Simulation summary

| formula | symmetry | system | functional | remark | surface formation energy [J/m2] |
|---|---|---|---|---|---|
| (11-20)-oriented B2PSb surface | R3m, No. 160 | 6.9 Å thick layer | HSE06 | doubtful: it includes the strain energy of another functional's geometry | 1.19 |
| TaAu5 | P4/mmm | (110) surface, 4.1 Å film | HSE06 | doubtful: it includes the strain energy of another functional's geometry | 1.32 |
| Pb3SnSe3Te | P4mm | (110) surface, 15.7 Å film | HSE06 | doubtful: it includes the strain energy of another functional's geometry | 0.16 |
| (001)-oriented As2GeNi5 surface | Immm, No. 71 | 5.6 Å thick layer | PBEsol | - | 1.37 |
| (001)-oriented AsCoTe surface | P2_13, No. 198 | 14.8 Å thick layer | r²SCAN+rVV10 | - | 1.12 |
| (11-20)-oriented AsBaHMg surface | P3m1, No. 156 | 6.8 Å thick layer | r2SCAN | - | 0.79 |
| NiCu5 | Amm2 | (010) surface, 3.8 Å film | HSE06 | doubtful: it includes the strain energy of another functional's geometry | 1.43 |
| (100)-oriented Ba2FO3Y surface | P4/nmm, No. 129 | 10.8 Å thick layer | HSE06 | - | 0.62 |
| purple plague (Al2Au) | Fm-3m, No. 225 | (311) face, 12.7 Å thick layer | vdW-DF2 | doubtful: it includes the strain energy of another functional's geometry | 0.99 |
| (11-20)-oriented CMoV surface | P3m1, No. 156 | 7.4 Å thick layer | HSE06 | doubtful: it includes the strain energy of another functional's geometry | 3.65 |
| (100)-oriented GeIr2LaSi surface | I4mm, No. 107 | 8.3 Å thick layer | r²SCAN+SOC | doubtful: it includes the strain energy of another functional's geometry | 1.56 |
| (001)-oriented Bi2U surface | P4/nmm, No. 129 | 8.8 Å thick layer | r2SCAN | not the ground state; doubtful: it includes the strain energy of another functional's geometry | 0.39 |
| Zr4Zn3Al | P4/mmm | (110) surface, 10.8 Å film | optPBE-vdW | doubtful: it includes the strain energy of another functional's geometry | 1.66 |
| (010)-oriented Ba2CaNbO6 surface | C2/m, No. 12 | 8.9 Å thick layer | MACE-MPA-0 (machine-learned potential) | - | 0.85 |
| (110)-oriented Al3Ga2N5 surface | I4/mmm, No. 139 | 8.2 Å thick layer | PBEsol | - | 1.29 |
| (010)-oriented AlIn2Sb3 surface | Cmc2_1, No. 36 | 9.1 Å thick layer | LDA | doubtful: it includes the strain energy of another functional's geometry | 0.45 |